fluorite CaF2, vacant F site (Va_F), defect charge of -1
functional: r²SCAN
remark: such values missed their lab check, which had only other elements
ΔE_B(Ca 2p) relative to the perfect crystal (initial state, mean of 4 atoms 2.3 Å from the defect centre): -0.88 eV
ΔE_B(F 1s) relative to the perfect crystal (initial state, mean of 6 atoms 2.8 Å from the defect centre): -0.64 eV
ΔE_B(F 1s) relative to the perfect crystal (initial state, mean of 6 atoms 3.9 Å from the defect centre): -0.51 eV